DFT results

trigonal FeCo$_2$ intermetallic (space group No. 164), (11-20)-oriented surface, 7.9 Å film / DFT-LDA / electronic DOS in a window of about ±0.2 eV centered on the Fermi energy: 1.264 states/eV per atom / spin polarization near the Fermi level: -70.13 % / maximum atom-resolved spin moment: 2.711 μB
CaSnN₂ (space group #122), P incorporated on the N sublattice, 1 in 16 / r2SCAN meta-GGA / cell parameter a: 5.682 Å / c lattice constant: 8.095 Å / average of the 2 shortest interatomic distances from the doping site: 2.440 Å / relative change in mean atomic volume: 3.507 %
hexagonal vanadium molybdenum silicide (VMoSi) (space group No. 189) / DFT (PBEsol) (remark: without LO-TO splitting) / top zone-centre optical mode: 498 cm-1
trigonal cadmium mercury zinc sulfide (Cd$_4$HgZnS$_6$) (space group No. 156), neutral point defect $\mathrm{V_{S}}$ (site 2 of 6), 36-atom cell, from the pure elements / r2SCAN meta-GGA / formation energy E$_f$: 3.33 eV
LaPdGa2Al4 (space group P4/mmm), Cu substituting for Pd, 1 in 4 / MACE-MPA-0 (machine-learned potential) / substitution energy E$_{sub}$: 1.45 eV
cubic W$_6$PtAl intermetallic (space group No. 200) / DFT-LDA (remark: doubtful: it includes the strain energy of another functional's geometry) / ΔE$_f$: -0.06 eV atom⁻¹
SbSeO, Pb substituting for Sb in a sheet, 1 in 10 / r2SCAN meta-GGA (remark: doubtful) / WF: 4.85 eV
tetragonal diindium trisulfide (In$_2$S$_3$) (space group No. 109), point defect $\mathrm{Se_{S}}$ (2-fold site), 1 in 18 / HSE06 hybrid DFT / calculated largest gap near E$_F$: 2.828 eV / calculated HOMO-LUMO gap: 2.828 eV; vs measured: undoped In2S3 (I41/amd): band gap = 2.1 eV
rhombohedral NiCu$_4$Al$_2$ intermetallic (space group No. 160) / EAM (force field) / elastic tensor component C$_{44}$: 19.75 GPa / Poisson's ratio from the Hill-averaged bulk and shear moduli: 0.372 / polycrystalline P-wave velocity: 4.052 km/s / polycrystalline transverse sound velocity: 1.827 km/s / θ$_D$ from the mean sound velocity: 260.1 K
cubic HfCrRuAl intermetallic (space group No. 216) / MACE-MPA-0 (machine-learned potential) / Voigt–Reuss–Hill shear modulus: 94.78 GPa / VRH Young's modulus: 238.2 GPa / elastic tensor component C$_{11}$: 276.7 GPa / elastic tensor component C$_{12}$: 106.3 GPa / elastic tensor component C$_{44}$: 101.8 GPa / Poisson's ratio from the Hill-averaged bulk and shear moduli: 0.257
tetragonal tungsten digermanide (WGe$_2$) (space group No. 139), (101)-oriented surface, 12.3 Å film / HSEsol (remark: doubtful: it includes the strain energy of another functional's geometry) / surface energy γ: 1.93 J m⁻²
monoclinic cobalt vanadium oxide (CoVO$_4$) (space group No. 12), (001)-oriented surface, 17.8 Å film / DFT (PBEsol) (remark: doubtful: the gap is so narrow that the bands may be crossed or inverted) / calculated E$_g$^dir: 0.087 eV
orthorhombic Ba$_6$Mg$_2$In intermetallic (space group No. 69), (100)-oriented surface, 6.1 Å film / DFT (PBEsol) / surface energy γ: 0.40 J m⁻²
Ti2VSn, (110) film, about 12 Å thick (on the ordered crystal's own axes), with Si for the outermost Sn / PBEsol+DMFT / largest long-lived d-shell local moment in the paramagnetic state: 1.138 μB / largest unscreened (instantaneous) d-shell local moment: 2.241 μB / mass enhancement m*/m: 1.520
tetragonal NbIr$_4$Al$_5$ intermetallic (space group No. 123), (110)-oriented surface, 8.4 Å film / MS-B86bl (remark: doubtful: it includes the strain energy of another functional's geometry) / surface energy γ: 2.19 J m⁻²
rhombohedral yttrium zirconium oxide (Y$_6$ZrO$_{12}$) (space group No. 148), neutral point defect $\mathrm{O_{i}}$, 38-atom cell / r2SCAN meta-GGA / electronic DOS in a window of about ±0.4 eV centered on the Fermi energy: 0.672 states/eV per atom
orthorhombic calcium cobalt copper nitride (Ca$_2$CoCuN$_2$) (space group No. 47), neutral point defect $\mathrm{V_{N}}$ (next to 2 Co), 24-atom cell / DFT (PBEsol) / electronic DOS in a window of about ±0.4 eV centered on the Fermi energy: 0.616 states/eV per atom / net spin magnetic moment per cell: 0.000 μB / maximum atom-resolved spin moment: 0.987 μB
Ca4RhAu3 (space group R-3m) / r2SCAN meta-GGA / cell parameter a: 5.027 Å / c lattice constant: 24.68 Å / ρ$_{calc}$: 7.876 g/cc / mean nearest-neighbor separation: 3.005 Å / shortest interatomic distance d$_{min}$: 2.981 Å
cubic V$_3$Mo intermetallic (space group No. 225), (110)-oriented surface, 6.4 Å film / r2SCAN+SOC (remark: doubtful: it includes the strain energy of another functional's geometry) / surface energy γ: 2.79 J m⁻²
hexagonal CFFrO$_3$Pb (space group No. 187), neutral point defect $\mathrm{F_{i}}$, 28-atom cell / r2SCAN meta-GGA / calculated largest gap near E$_F$: 4.023 eV / calculated HOMO-LUMO gap: 0.000 eV
RhB (space group P63/mmc), (10-10) surface, 8.7 Å film / r2SCAN meta-GGA / surface energy γ: 2.56 J m⁻²
(11-20)-oriented trigonal BeSeTe$_2$Zn$_2$ surface (space group No. 156), 10.2 Å film / DFT-LDA / electron affinity χ: 3.95 eV
monoclinic ordered Zr$_{0.5}$Ti$_{0.5}$I$_2$ (space group No. 8), free-standing 2D crystal, 1 layer / r2SCAN+D3(BJ) / electron affinity χ: 3.96 eV
rhombohedral sodium lead manganese chloride (Na$_2$PbMnCl$_6$) (space group No. 146), point defect $\mathrm{Br_{Cl}}$ (site 1 of 2), 1 in 24 / PBEsol+DMFT / largest long-lived d-shell local moment in the paramagnetic state: 4.872 μB / largest unscreened (instantaneous) d-shell local moment: 4.885 μB